Simulation summary

compound & symmetry & method & remark & formation energy from the elements [eV per atom] \\
\hline
Hf$_{5}$C$_{2}$N$_{3}$ & No. 166 & r2SCAN & doubtful: it includes the strain energy of another functional's geometry & -1.65 \\
Sn2Pb2SeS3 & P4/mmm & PBE & - & -0.45 \\
ordered Ge$_{0.5}$Sn$_{0.5}$C & No. 160 & PET-MAD-S 1.6 (machine-learned potential) & - & 0.71 \\
Mg$_{4}$SnGeSi$_{2}$N$_{8}$ & No. 1 & SevenNet-0 (machine-learned potential) & - & -0.84 \\